DFT results

Task: estimate the HSE06 on r²SCAN geometries result for Co interstitial in a-Zn<sub>2</sub>SiO<sub>4</sub> (total cell charge 0, mean over cells of the lowest-energy site) (remark: not checked against measurements; a learned potential made the glass; charge or spin leaves the guest in some cells; an electronic state is unsure).
Answer: solution energy relative to a free cobalt atom -2.58 eV

Q: What does DFT (r2SCAN) give for the O<sub>i</sub> defect in hexagonal Ta<sub>5</sub>N<sub>6</sub> [#193] (most favorable position, O surrounded by 3 Ta and 4 N atoms, with respect to O in gaseous O<sub>2</sub>) (remark: not checked against measurements; the real crystal is probably full of vacancies, unlike this ideal one)?
A: The heat of solution without zero-point correction is 0.68 eV and the ZPE-corrected solution energy is 0.74 eV.